We ran HSE06 hybrid DFT on Zn2LaP2 (space group I4/mmm) (remark: without LO-TO splitting) and found that its maximum zone-center phonon frequency (no LO-TO splitting) is 282 cm⁻¹.